Computed values

[r²SCAN] tetragonal ScVSb (I4/mmm): density = 6.190 g/cm³, mean distance to the nearest neighbour = 2.806 Å, lattice constant a = 3.973 Å, lattice constant c = 14.79 Å, mean distance from the Sc site to its 9 nearest neighbours = 3.018 Å
[WC] tetragonal CrGeAl₂ (I4/mmm): net magnetic moment = 0.0 μB/atom
[r²SCAN+rVV10] monoclinic nickel hexathiohypodiphosphate (NiPS₃) (C2/m), +2% uniaxial strain along [100]: net magnetic moment = 0.0 μB/atom
[GGA-PBEsol] In3AlP2As2 (Cm): mean distance from the As site to its 4 nearest neighbours = 2.578 Å
[r²SCAN] rhombohedral WZnO₂ (R3̄m): formation energy = -1.3 eV/atom
[PET-MAD-S 1.6 (machine-learned potential)] tetragonal TaPt₆Sn (P4/mmm): elastic constant C44 = 64.32 GPa, Poisson's ratio (Hill average) = 0.332, longitudinal speed of sound in a polycrystal = 3.776 km/s, transverse speed of sound in a polycrystal = 1.893 km/s, elastic Debye temperature = 250.5 K
[rev-vdW-DF2] monoclinic Sb₂Ga₂SSe₅ (Cm), +1.5% uniaxial strain along [001], other dimensions held (remark: doubtful: the gap is so narrow that the bands may be crossed or inverted): calculated smallest direct gap = 0.481 eV
[WC] tetragonal LaAgIn₂Al (I4̄m2): density of states within about 0.2 eV of the Fermi level = 0.284 states/eV per atom
[r²SCAN] tetragonal Co₄Fe₃Ni (P4̄m2): volume = 11 Å³/atom
[LDA] ZrTiSnS6 (R3): volume = 20 Å³/atom
[GGA-PBEsol] monoclinic Zr₂V₂B₃ (C2/m), +1% biaxial strain in the (010) plane: density of states within about 0.2 eV of the Fermi level = 0.684 states/eV per atom, energy relative to the unstrained cell = 2.214 meV/atom, mean in-plane stress, positive in tension = 2.655 GPa
[MACE-MPA-0 (machine-learned potential)] tetragonal Cu₃Ir₄ (I4/mmm) (remark: without LO-TO splitting): highest zone-center phonon frequency = 216 cm-1